Computed values

PbZrN₂ in I4̄2d, cell parameters taken from BaZrN₂ by HSE06 hybrid DFT -> computed direct band gap 1.503 eV
Sr₂NaAuO₄ in P4/mmm by MS2 (remark: doubtful: it includes the strain energy of another functional's geometry) -> E_form -1.8 eV atom⁻¹
Fe₁₄AlSn in Cmmm by DFT (PBEsol) -> cell volume per atom 12 Å³ per atom
CsCl-type SnTe, at 8 gigapascals by MS2 -> mean density of states in a window of roughly ±0.2 eV centred on E_F 0.611 states/eV per atom, avg. Fermi velocity v_F 9.939 10⁵ m/s
NbVMo₄ in P2₁/m, (001) biaxial strain, ε = +1.2% by DFT (PBEsol) -> cell volume per atom 15 Å³ per atom
Cd₂Zn₃Se₃Te₂ in R3m by Stillinger-Weber (force field) -> elastic stiffness coefficient c44 22.98 GPa, Poisson's ratio (Hill) 0.307, isotropic aggregate V_P 4.082 km s⁻¹, polycrystalline transverse sound velocity 2.152 km s⁻¹, θ_D from elastic constants 239.4 K
B19 WIr by PET-OMat-S (machine-learned potential) -> shear modulus (VRH average) 166.2 GPa, VRH-averaged elastic modulus E 424.0 GPa, Poisson's ratio (Hill) 0.275, isotropic aggregate V_P 5.106 km s⁻¹, polycrystalline transverse sound velocity 2.844 km s⁻¹, θ_D from elastic constants 380.7 K
Y₂NiZn₃ in Pmm2 by r2SCAN meta-GGA -> mean density of states in a window of roughly ±0.2 eV centred on E_F 0.732 states/eV per atom
BaYFe₂O₅ in P4/mmm by HSE06 hybrid DFT (remark: not the ground state) -> computed band gap E_g 0.0 eV
VTe₂ in P6₃mc, at 0.5 gigapascals by rev-vdW-DF2+SOC (remark: doubtful) -> maximum local spin moment 0.779 μB
HfTiSnS6 in R-3, +0.75% uniaxial strain along [11-20] by r²SCAN+D3(BJ) -> energy relative to the unstrained structure 0.388 meV atom⁻¹, uniaxial normal stress (compression negative) 0.881 GPa
Ta2IrNi8 in C2/m, +0.75% biaxial strain in the (001) plane by r2SCAN meta-GGA -> mean density of states in a window of roughly ±0.4 eV centred on E_F 0.977 states/eV per atom, energy relative to the unstrained structure 1.571 meV atom⁻¹, mean in-plane stress σ_∥ (positive = tensile) 2.758 GPa
Mg₃Cu₄Sn in I4/mmm by r²SCAN+SOC -> mean density of states in a window of roughly ±0.2 eV centred on E_F 0.239 states/eV per atom
Ge₇Si₆C₃ in R3m, at 12 gigapascals by r2SCAN meta-GGA -> a 3.501 Å, unit-cell edge length c 71.32 Å, ρ_calc 4.692 g/cm3, nearest-neighbor distance averaged over all atoms 2.117 Å, shortest C nearest-neighbour distance 1.943 Å, longest center-to-vertex distance in the C coordination polyhedron 2.098 Å
Lu₂O₃ in Cmcm by r2SCAN meta-GGA -> computed band gap E_g 3.0 eV; vs experimental value: Lu2O3 (cubic, Ia-3): band gap = 5.8 eV
InScAl2N4 in P3m1 by MACE-MPA-0 (machine-learned potential) -> E_form -1.1 eV atom⁻¹
Ba₂ZnS₃ in Pnma, under biaxial strain of +1.6% in the (001) plane, other dimensions fixed by HSE06 hybrid DFT -> nearest-neighbor distance averaged over all atoms 2.646 Å, shortest S nearest-neighbour distance 2.322 Å, longest center-to-vertex distance in the S coordination polyhedron 2.484 Å
Zr₆CSn in R3̄ by DFT (PBEsol) -> cell volume per atom 20 Å³ per atom
Ba₂TlP₂ in Cmc2₁ by DFT (PBEsol) -> E_form -0.8 eV atom⁻¹
CdZn in Pm3̄m by TM (remark: doubtful) -> avg. Fermi velocity v_F 12.44 10⁵ m/s
Sr₂AlNbO₆ in P4/mmm, +1% [001] uniaxial strain by DFT (PBEsol) -> energy relative to the unstrained structure 0.843 meV atom⁻¹, uniaxial normal stress (compression negative) 2.328 GPa
C₄H₆N₂Se₃ in P2₁/c, cell parameters taken from C₄H₆N₂S₃ by r²SCAN+D3(BJ) -> computed band gap E_g 2.4 eV
Co₂Pt₅Pd₃Si₅ in R3m by DFT (PBEsol) -> magnetic moment per atom 0.1 μB per atom
RbAsS₃ in Immm, cell parameters taken from CsAsS₃ by HSE06 hybrid DFT (remark: doubtful) -> m_e* 1.81 mₑ
La₆GeTe₃S₂ in C2/m, +1.2% [010] uniaxial strain by DFT-LDA -> mean density of states in a window of roughly ±0.4 eV centred on E_F 0.433 states/eV per atom
ZnCrF₆ in R3̄ by r2SCAN meta-GGA -> cell volume per atom 12 Å³ per atom
SrCaPdNiAs₄ in P1, -0.5% [100] uniaxial strain by r2SCAN meta-GGA -> cell volume per atom 20 Å³ per atom
Zr4HfCrN6 in C2/m by r2SCAN meta-GGA -> isotropic aggregate V_P 6.404 km s⁻¹, polycrystalline transverse sound velocity 3.692 km s⁻¹, θ_D from elastic constants 520.1 K
Cs₂RhF₆ in P3̄m1 by HSE06 hybrid DFT -> cell volume per atom 20 Å³ per atom
Si₂Te₅ in C2/m by r2SCAN meta-GGA -> ρ_calc 4.971 g/cm3, nearest-neighbor distance averaged over all atoms 2.639 Å, a 13.24 Å, lattice parameter b 4.762 Å, unit-cell edge length c 8.898 Å, conventional-cell β 124.2 °
perovskite SrSnO₃ in Pnma, shear strain of +1.8% between the [001] and [010] directions by GW (G0W0@r²SCAN) -> computed band gap E_g 4.0 eV; vs experimental value: unstrained SrSnO3 (Pnma): band gap = 4.0 eV (approximate value)
Y₂Au₃Si in Pmm2 by MACE-MPA-0 (machine-learned potential) -> K_0 94 GPa